First-principles data

## a-In–Ga–Zn–O with cation ratio In:Ga:Zn = 10:1:1, O atom (neighbours Ga at 1.89 Å (which has 3 O), In at 2.14 Å (5 O), In at 2.29 Å (5 O), In at 2.29 Å (6 O); 2.27 Å from the defect) at an O vacancy (charge 0; the missing O was bonded to 2 In and 1 Ga; nearest metals Ga at 1.5 Å, In at 1.6 Å, In at 2.3 Å, In at 3.2 Å and In at 3.5 Å), broadening of 1 eV, energy axis shifted so the ZnO peak matches experiment
r2SCAN with half a core hole results
remark: such values missed their lab check; a learned potential made the glass
O K-edge XANES onset energy at σ = 0.25 Mb: 531.22 eV
centroid energy of the O K-edge absorption spectrum between 528 and 548 eV: 538.48 eV
oxygen K-edge absorption peak energy (1st of 4 peaks): 534.4 eV
E_peak (O K-edge XAS, 2nd of 4 peaks): 537.7 eV
O K-edge XANES peak position (peak 3 of 4): 541.0 eV
4th peak energy in O K-XANES (of 4 peaks): 544.2 eV

## anatase TiO2, Ru hopping between interstitial positions, path: the lowest for long-range travel, charge +4
r2SCAN meta-GGA results
remark: a rival form or path lies close; the supercell may bias an open shell's anisotropy; not checked against measurements
biaxial strain sensitivity of the activation energy for migration, (001) plane, tension positive: 153 meV/%
lowest (signed) strain coefficient of the migration energy among orientations, under uniaxial tension along [100]: 17 meV/%
(∂Em/∂ε)_max over orientations, uniaxial stress along [100], tension positive: 107 meV/%

## reaction Ni(CH2CHCH2)(Cp)* → Ni(CH2CHCH)(Cp)* + H* on Ni/Si-terminated NiSi(111) precovered with 3.5 CH3 per nm², surface cell area 1.16 nm²
optB88-vdW//rev-vdW-DF2 results
remark: the same calculation in rev-vdW-DF2 missed its lab check on clean surfaces' barriers; the layer rearranges into a higher form than its reference, and a lower one may exist; DFT didn't follow the whole path
transition-state energy relative to the gas-phase reactant: -0.38 eV

## decomposition of surface-bound Rh(CH2CHCH2)(CO)2 to surface-bound Rh(CH2CHCH)(CO)2 and hydrogen adatom on Rh(100)
rev-vdW-DF2 results
remark: this method puts whole depositions too far uphill
ΔE_rxn (species adsorbed separately): -0.23 eV

## wurtzite GaN, B_Ga–S_N center, charge +1, Cs symmetry, local vibrational mode: the 2nd highest of 8
HSE06 at r2SCAN's lattice results
harmonic wavenumber ν̃: 815 cm⁻¹

## interstitial F in a-InGaZnO4 cooled at a rate of 3 K ps⁻¹, averaged over sites
HISS + transition-state theory with r2SCAN prefactors results
remark: a learned potential made the glass; not checked against measurements; a lower hop is often missed; one hop doesn't show how mobile it is
log10 of the F jump frequency per second via the lowest-barrier path, q = -1, at 100 °C: -0.5
log10 of the F jump frequency per second via the lowest-barrier path, q = -1, at 250 °C: 3.3
log10 of the F jump frequency per second via the lowest-barrier path, q = -1, at 400 °C: 5.5

## HCN on Al-terminated θ-CuAl2(001) with 8.2 preadsorbed N atoms per nm², surface cell area 1.46 nm²
rev-vdW-DF2 results
remark: the surface itself rearranges; the layer rearranges into a higher form than its reference, and a lower one may exist; the layer has a lower arrangement that the search missed; the search may have missed a lower arrangement of the layer; may include a further rebuilding of the surface
adsorbate net charge from Bader charge analysis: -1.82 e
ΔΦ (after minus before adsorption): -0.17 eV
highest adsorbate normal-mode frequency (harmonic approximation): 2848 cm⁻¹

## 4H-SiC (P63mc), S on C's site next to interstitial F, 4H polytype, charge 0, spin 1/2, on the hexagonal site of C, about Cs symmetry, nucleus: C with 4 Si at 1.88 to 1.89 Å, 3.55 Å from the atom with the most spin, mean of 2 alike
PBEsol on HSE06 geometries results
remark: probably depends on the cell's size; a mean over unlike nuclei or directions
A_iso(¹³C): 29.6 MHz
¹³C anisotropic hyperfine parameter b (A∥ = a + 2b): 0.11 MHz
spin density integrated over the atom's Voronoi cell: 0.006 electrons